the gas-phase formation of Re(C2H5)F5 and Zn(C2H5)F from ReF6 and Zn(C2H5)2 via ligand exchange was studied in ωB97M-V//ωB97X-D3(BJ) (remark: not checked against measurements; strong spin-orbit coupling is left out), where its enthalpy barrier at 298 K with respect to the free reactants on the doublet potential energy surface equals 38.8 kJ mol⁻¹. Within DLPNO-CCSD(T)/CBS//B3LYP-D4 plus ωB97M-V/SMD solvation, the aqueous cleavage of the Si-Si bond of SiH2-SiH2 in the ring SiH2(SiH2)4 (a cluster model of amorphous silicon) by water (3 further explicit waters, in pure water, direct path with no adduct) (remark: this method missed its lab check) is found to have a maximum Gibbs energy rise from the reactants or any minimum to a later transition state at 25 °C of 136.1 kJ mol⁻¹ and a log10 of the per-bond transition state theory rate in s⁻¹ at 25 °C in pure H2O of -11.0. Within HSE06, Al on Zr's site next to F on O's site in HfZrO4 [Pc] (polar orthorhombic phase, Hf and Zr in alternate (001) planes, charge +1, spin 1/2, on the O site with 2 Hf and 1 Zr at a mean 2.11 Å, about C1 symmetry, nucleus: Hf with 7 O at 2.02 to 2.30 Å, 2.3 Å from the atom with the most spin) (remark: a lower, rearranged state exists) is found to have a Voronoi spin population of the atom of -0.007 electrons and a d-projected spin magnetization within the atom's PAW sphere of -0.006 electrons. A vacancy of N in h-BN [P63/mmc] (net spin 1 μB at charge 0 and 0 μB at charge -1) was studied in HISS (remark: this method missed its lab check), where its acceptor ionization energy (0/-) equals 4.95 eV and its transition level ε(0/-) measured down from the CBM equals 1.31 eV. Within LC-ωPBE-D3(BJ)/SMD//B3LYP-D4, H3O⁺-mediated Sc–N bond hydrolysis in Sc(OH)F(H2O)–NHSc(OH)2(H2O) (ScN cluster model) in aqueous solution (3 further explicit waters, etchant at 1 mol/L, hydrolysis) (remark: this method missed its lab check; the change with temperature is unreliable; the metal has fewer neighbors than in many solids, so may react far more easily than its film; the metal may hold too few waters; ωB97M-V's barriers on metals are below measured ones; forms with a further bridge, which can be much lower, were left out) is found to have a base-10 logarithm of the per-bond Eyring rate in s⁻¹ at 80 °C and an etchant concentration of 1 mol L⁻¹ of 4.5 and a base-10 logarithm of the per-bond Eyring rate in s⁻¹ at 160 °C and an etchant concentration of 1 mol L⁻¹ of 5.9. An O atom (bonded to 3 Hf at 2.04 to 2.51 Å; 1.9 Å from the defect's centre; 2.8 Å into the amorphous HfO2 from the interface) at an O vacancy (charge +2; 2.1 Å into the amorphous HfO2 from the interface) in a stack of amorphous HfO2 on monolayer WS2 was studied in PBEsol ΔSCF on HSE06+D3(BJ) geometries (remark: atoms' shifts narrowly missed their lab check; one small model of the interface; includes a wider rearrangement of the stack), where its O 1s binding energy shift relative to the average inside the defect-free amorphous HfO2 equals 0.37 eV, its O 1s initial-state shift with respect to the average binding energy in the interior of the amorphous HfO2 without the defect equals 0.51 eV and its final-state shift ΔE_FS(O 1s) vs. the mean line inside a-HfO2 without the defect equals -0.14 eV. Within r²SCAN, In at an Ir site in a-Ir45Ta55 (mean over sites) (remark: this method missed its lab check; a learned potential made the glass; some hops end in hardly any well; only 2 sites gave a value; sites were chosen for an easy hop of the host's atom) is found to have an activation energy of the vacancy hop relative to that of Ir itself (difference in barriers minus vacancy binding) of -0.60 eV. Within r²SCAN, PtAl2 [No. 225] (remark: not checked against measurements) is found to have an area-normalised bulk conductance in the ballistic limit ([001] direction, 300 K) of 0.921 ×10¹⁵ S/m². Within harmonic transition-state theory on RPBE//rev-vdW-DF2, Ta(CH3)3(NH2)Cl2* decomposition to Ta(CH3)2(NH2)Cl2* and CH3* over the N-terminated (10-11) facet of epsilon-TaN (remark: a bond is so stretched that an adsorbate may be little more than its pieces; no saddle was found on the path; further bonds break past the saddle) is found to have a log10 of the reverse rate coefficient in s⁻¹ per surface site at 300 °C, for unit coverages of the reacting species of -4.5. Within harmonic transition-state theory on optB88-vdW//rev-vdW-DF2, Ir(CH2CHCH2)(CO)3* dissociation into Ir(CO)3* and CH2CHCH2* on Ir(111) with 5.6 preadsorbed CO per nm² (1.61 nm² cell) (remark: the same calculation in rev-vdW-DF2 missed its lab check on clean surfaces' barriers; the barrier may be far too high, as the path may not begin at the reactant's lowest pose; may be too fast, as any rise to the separated fragments isn't counted) is found to have a log10 of the reactive sticking probability at 300 °C, assuming no blocking by the layer of 0.0. a shorted capacitor of tetragonal (P42/nmc) Hf0.5Zr0.5O2 (100) between O-ended RuO2(100) electrodes (8 cation planes thick, ordered alloy, clamped to the polar phase's lattice, pseudocubic indices, fourfold axis in the plane along the polar phase's long axis, rutile RuO2 strained to fit the film, abrupt single-domain model) was studied in r2SCAN+rVV10 (remark: not checked against measurements; an electrode reconstructed), where its out-of-plane polarization change ΔP_z from cubic fluorite to the film-center structure at zero field equals 1.2 μC/cm², its electric displacement D at the film center equals 1.1 μC/cm² and its out-of-plane lattice strain in the center of the film relative to bulk under the same in-plane strain equals 0.1 %. As on Si's site next to N on C's site in 4H-SiC [P63mc] (in its lowest form at each charge) was studied in r²SCAN (remark: not checked against measurements), where its relaxation volume in charge state +1 with the Fermi level at the valence band maximum equals 3.3 Å³, its relaxation volume ΔV_rel of the +1 charge state, Fermi energy at the conduction band edge equals 3.6 Å³, its formation energy shift per percent of tensile biaxial (001) strain, q = +1, at E_F = E_V equals -161 meV/%, its strain derivative of the defect formation energy for uniaxial stress along [100] (tensile strain positive), charge state +1, E_F at the VBM, minimum over defect orientations equals -99 meV/% and its formation energy change per unit tensile strain under [100] uniaxial stress, highest value over orientations, q = +1, E_F at the valence band maximum equals 4 meV/%. Within G0W0@ωB97X-D3(BJ)//ωB97X-D3(BJ), gaseous BCl2(Me-amd) (name: dichloro(N,N'-dimethylacetamidinato)borane) is found to have an E_B of occupied level 7 (numbered from the HOMO, degenerate levels grouped) of 13.3 eV, an E_B of occupied level 8 (numbered from the HOMO, degenerate levels grouped) of 13.7 eV, an E_B of occupied level 9 (numbered from the HOMO, degenerate levels grouped) of 14.8 eV, an E_B of occupied level 10 (numbered from the HOMO, degenerate levels grouped) of 15.0 eV, an E_B of occupied level 11 (numbered from the HOMO, degenerate levels grouped) of 15.4 eV and an E_B of occupied level 12 (numbered from the HOMO, degenerate levels grouped) of 15.7 eV. Within optB88-vdW on rev-vdW-DF2 geometries, an ordered monolayer of the phosphonic acid C7H9O3P (R-PO(OH)2 → RPO3H* + ½ H2, R = benzyl) on unmodified TiN (100) surface (3.2 molecules per nm², 2 per cell) (remark: not checked against measurements; noisy by about 0.05 eV) is found to have a work function of the bare surface of 3.19 eV. Within RPBE, bulk diffusion of Cl in Rh (remark: the same calculation in r2SCAN missed its lab check) is found to have an energy penalty for substitutional occupancy by Cl relative to its most stable state there of 0.00 eV, an energy of the Cl_Rh–v_Rh pair above the most favourable Cl configuration there of 0.46 eV and a ΔE_int for Cl (interstitial or interstitialcy, relative to the most stable Cl state there) of 2.36 eV. The reaction F* + H* → HF(g) (recombinative desorption) at the two atoms of one dimer (Si-F and Si-H) on otherwise passivated Si(001)-(2×1):Cl surface (2.36 nm² cell) was studied in RPBE//r2SCAN+rVV10 (remark: r2SCAN+rVV10 missed its lab check on barriers; the saddle may be that of another motion), where its reaction barrier equals 2.58 eV, its reverse energy barrier from the product state before desorption equals 0.08 eV and its overall barrier height including desorption, max(E_j − E_i) over all states i and later states j equals 2.66 eV. Within ωB97M-V//ωB97X-D3(BJ), the gas-phase protolysis TaH3Cp2 + N2H4 → TaH2(NH2NH)Cp2 + H2 is found to have an Eckart tunneling correction factor for the highest transition state at 100 °C of 1.1, an Eckart tunneling correction factor for the highest transition state at 200 °C of 1, an Eckart tunneling correction factor for the highest transition state at 300 °C of 1 and an Eckart tunneling correction factor for the highest transition state at 400 °C of 1. Within HSE06 + a hydrogenic model with r2SCAN's band mass, the K interstitial (K_i) in InSb-I (remark: an unsure finite-size correction; a lower state may be missing; spin-orbit coupling matters here, and is left out; this method missed its lab check) is found to have a transition level ε(+/0) measured from the VBM of 0.36 eV and a donor ionization energy (+/0) of 0.00 eV. Within HSE06 on r2SCAN geometries, tellurium on the phosphorus sublattice at the P-core 30° Shockley partial dislocation in InP [No. 216] (Burgers vector 1/6⟨112⟩, line along ⟨110⟩, glide plane (111), core structure: glide set, with its core atoms paired along the line, one defect per 16.7 Å of line) (remark: not checked against measurements; includes the potential of a charged line, which depends on the cell) is found to have a core-site defect level (+1/-1) above bulk E_v of 0.87 eV. The Hf PKA in HfO2 (monoclinic baddeleyite structure, axes a < b < c, β = 99°, bonded to 7 O, 192-atom cell at 0 K, kicked about 3° off [001], 31° from pointing at a bonded neighbour, on a line that passes 1.1 Å from the O atom 1.8 Å ahead, one trajectory after a recoil of 39.1 eV) was studied in RPBE on r2SCAN geometries (remark: not checked against measurements), where its excess potential energy ΔE_pot over the pristine lattice at the trajectory's highest-energy snapshot equals 27.69 eV. La on Zr's site next to Ta on Zr's site in monoclinic ZrO2 [P21/c] (charge 0) was studied in r²SCAN, where its O Bader charge (one atom, 3.1 Å from the defect center) equals -1.33 e, its O Bader charge (one atom, 3.3 Å from the defect center) equals -1.35 e, its O Bader charge (one atom, 3.4 Å from the defect center) equals -1.33 e, its O Bader charge (one atom, 3.6 Å from the defect center) equals -1.35 e, its O Bader charge (one atom, 3.8 Å from the defect center) equals -1.33 e and its O Bader charge (one atom, 4.1 Å from the defect center) equals -1.35 e. the [Sn(C6H5O7)(OH)3]²⁻ + 2 H⁺ + 2 e⁻ ⇌ [Sn(C6H4O7)(H2O)]²⁻ + 2 H2O couple in water (ligand, in any protonation state: citrate) was studied in ωB97M-V/C-PCM//B3LYP-D4 with no outer waters (remark: the same calculation in ωB97M-V/SMD missed its lab check), where its standard reduction potential on the SHE scale equals 0.05 V. Within PBEsol on HSE06 geometries, Ti on Hf's site next to interstitial H in HfSiO4 [I41/amd] (charge 0, spin 1/2, about C1 symmetry, nucleus: Ti with 8 O at 2.03 to 2.33 Å, part of the defect and with the most spin) (remark: transition-metal guests' couplings missed their lab check; the orbital term is left out, and may be large) is found to have an A_dip(⁴⁷Ti) (A∥ = A_iso + 2A_dip) of 17.2 MHz. Within LC-ωPBE-D3(BJ)/SMD//B3LYP-D4, the cleavage of the Si–O bond in Si(OH)3-OH by aqueous H2PO4⁻ (3 further explicit waters, etchant at 1 mol/L, associative path) (remark: this method missed its lab check) is found to have a Gibbs free energy of TS3 (Si-O bond cleavage) relative to the separated reactants at 25 °C of 54.0 kJ mol⁻¹.